Compound & Case & Theory & Remark & Energy of the initial state relative to the neutral passivated site alone and H2 in the gas [eV] \\
\hline
an As dangling bond (backed by one As, one Ga and one In) near the interface of Al2O3 on As-terminated In0.5Ga0.5As(001) & 1.4 Å into the In0.5Ga0.5As from interface 2, the lower As-terminated (001) face of In0.5Ga0.5As against Al2O3, total charge 0, reaction: As-H + H′2 → As-H′ + HH′ & HSE06 & one path at one site in one model; an end point may not be fully relaxed; the path dips below its start; not checked against measurements & 0.21 \\